Mo3ScCo8 [P-1], middle pair
functional: HSE12s
DOS near EF (about ±0.4 eV): 0.515 states/eV per atom

Ir3NiSi2 [Pmc21], Al incorporated on the Si sublattice (next to 9 Ir and 1 Ni), 1 in 8
functional: r2SCAN
DOS near EF (about ±0.4 eV): 0.545 states/eV per atom

TiIrGe [P-62c], Zr incorporated on the Ti sublattice, 1 in 12
functional: HSE06
DOS near EF (about ±0.4 eV): 0.236 states/eV per atom

Hf4SnGe [P4/mcc]
functional: optB88-vdW
DOS near EF (about ±0.4 eV): 0.453 states/eV per atom